DFT results

At the DFT-r2SCAN level, the Σ5 (310)[001] symmetric tilt grain boundary in fcc Cu (pulled along its normal at 0 K with the lateral lattice held, 40-site bicrystal 3.6 Å across at its narrowest with boundaries 12 Å apart, 450 eV cutoff, strain counted from the clean bicrystal's length, tension positive) (remark: not fully relaxed) shows a σ$_{n}$ at ε = 21% of 11.5 GPa and a σ$_{n}$ at ε = 24% of 10.8 GPa.